* HgTiNSb [P3m1], at 6 GPa: GGA-PBE cell parameter a 3.972 angstrom, lattice parameter c 6.242 angstrom, mass density 7.483 g/cc, ⟨d$_{NN}$⟩ 2.141 angstrom, shortest Sb–X distance (X in the first shell) 2.674 angstrom, longest Sb bond length in the first coordination shell 3.466 angstrom